ordered Sn0.5Ge0.5 (space group Imm2), [010] axis strained uniaxially by +2.4% | DFT-PBEsol | DOS near E_F (about ±0.2 eV): 0.100 states/eV per atom | total energy per atom referenced to zero strain: 3.567 meV/atom | uniaxial stress (+ tensile, − compressive): 1.684 GPa
SnGe4 (space group I-4m2), +0.75% shear strain between [100] and [001] | DFT-PBE | calculated VBM–CBM gap: 0.0 eV
ordered Cd0.5Zn0.5S (space group P3m1), ε_biax = +3% in the (0001) plane | PET-OMat-S (machine-learned potential) | cell volume per atom: 24 Å³ per atom
KNbO3 (space group P4mm), +2% uniaxial strain along [100] | RPBE | calculated direct band gap: 2.307 eV
InAlN2 (space group Cm), +3% uniaxial strain along [100] | DFT (LDA) | longest In–neighbour distance in the first coordination sphere: 2.157 Å | mean transverse strain ε_trans: -0.839 %
Na5AuO2S (space group P4/mmm), ε_biax = -2.4% in the (001) plane | GLLB-SC | electron effective mass: 0.63 m_e
TaAs (space group P-6m2), +3% biaxial strain in the (0001) plane | DFT (LDA) | calculated VBM–CBM gap: 0.0 eV
Cr3Si (space group Fm-3m) | PET-OMat-S (machine-learned potential) | formation energy per atom: -0.2 eV/atom; vs experiment: Cr3Si (Pm-3n): formation enthalpy = -138.1 kJ/mol, or -0.35776 eV/atom
Hf2SSe2Te, freestanding sheet, in the unit cell of Pt2SSe2Te | PBE+D3(BJ) (remark: doubtful) | work function: 4.8 eV
AuMnC2O6 (space group R-3) | DFT-r2SCAN | magnetic moment per atom: 0.4 μB per atom
L12 MnZn3, antiferromagnetic order between adjacent (111) planes | RPBE (remark: doubtful: it includes the strain energy of another functional's geometry) | energy relative to the FM-initialized state: 201.3 meV per Mn atom
Na2KS3 (space group Amm2) | HSE06@PBE | calculated direct band gap: 2.732 eV